Computed values

[HSE06 on r2SCAN geometries] InGaZnO4 quenched into the amorphous state at 3 K ps⁻¹, Zn atom (bonded to 4 O at 1.90 to 2.10 Å), melt-quench model no. 3, without defects (remark: such values missed their lab check; a learned potential made the glass): ⁶⁷Zn NMR quadrupolar coupling parameter C_Q = 25.8 MHz
[DFT (r2SCAN)] amorphous In-Ga-Zn-O (In:Ga:Zn = 1:3:6), Zn atom (bonded to 4 O; 2.85 Å from the defect) at interstitial H (charge +1; as a hydroxyl; nearest metals Zn at 2.4 Å, Ga at 2.5 Å, Zn at 2.6 Å, Zn at 2.8 Å and Zn at 2.9 Å) (remark: such values missed their lab check; a learned potential made the glass): ⁶⁷Zn NMR quadrupolar coupling parameter C_Q = 29.8 MHz, asymmetry parameter η of the electric field gradient tensor = 0.37